* trigonal Ti$_2$VCN$_2$ (#164), +0.8% uniaxial deformation along [0001]: PET-MAD-S 1.6 (machine-learned potential) total energy per atom referenced to zero strain 0.644 meV atom⁻¹, uniaxial stress (tension positive) 2.728 GPa
* cubic BN (#216), (001) in-plane biaxial strain of +1%: GW (G0W0 from LDA) computed bandgap energy 6.03 eV; vs experiment: unstrained BN (zincblende, F-43m): band gap 6.4 eV (300 K, indirect)